Calculated properties

vdW-DF-cx predicts that RhCo4 (P-6m2) has an electronic DOS in a window of about ±0.4 eV centered on the Fermi energy of 1.163 states/eV per atom, a spin polarization near the Fermi level of -27.63 % and a max. atomic spin moment ms of 1.799 μB. DFT (LDA) gives the Cl_O defect in Y4O (Pm-3m) (1-in-8 replacement) an electronic DOS in a window of about ±0.4 eV centered on the Fermi energy of 1.193 states/eV per atom. r²SCAN+D3(BJ) predicts that the I_Br defect in WCl3Br (C2/m) (1-in-6 replacement) (remark: doubtful: it includes the strain energy of another functional's geometry) has a substitutional energy of 0.54 eV. hybrid DFT (HSE06) gives SrPb2Te2Se (C2) an average volume per atom of 33.8 Å³/atom. HSEsol predicts that TaW3S4Se4 (Pm) has an electronic DOS in a window of about ±0.4 eV centered on the Fermi energy of 0.206 states/eV per atom. r²SCAN+SOC gives Ca2LaYAl4Si4 (C2/m) an average volume per atom of 22.0 Å³/atom. PET-OMat-S (machine-learned potential) gives a neutral As-on-In antisite in InGa3As4 (Pmm2) (32-atom cell, from the pure elements) a formation enthalpy of 1.48 eV. hybrid DFT (HSE06) gives carbon nitride imide (HC2N3) an average volume per atom of 5.7 Å³/atom. vdW-DF-cx predicts that the Zn_Ga (q = 0) defect (10-fold site) in Zn7Ga3 (P-1) (30-site supercell, μ_Ga at the Ga-rich limit) (remark: doubtful: it includes the strain energy of another functional's geometry) has a formation enthalpy of -0.14 eV. hybrid DFT (HSE06) gives TiCr2Mn (F-43m) an electronic DOS in a window of about ±0.4 eV centered on the Fermi energy of 0.627 states/eV per atom. r²SCAN+SOC gives the V_Cu (q = 0) defect (next to 3 Al, 1 Co, 3 Cu and 4 Hf) in Hf2CoCu3Al2 (P3m1) (32-atom supercell) an electronic DOS in a window of about ±0.4 eV centered on the Fermi energy of 0.515 states/eV per atom. DFT-PBEsol gives a (001) slab of MoNiP (Pnma) (10.4-Å-thick slab) a surface formation energy of 2.27 J/m^2.